Computed values

[PBEsol at r2SCAN's lattice] zinc-blende CdTe (space group F-43m), As on Te's site next to P on Te's site, charge +1, Cs symmetry: defect bond length d_P-As from a single-k-point calculation in the 64-site supercell = 2.311 Å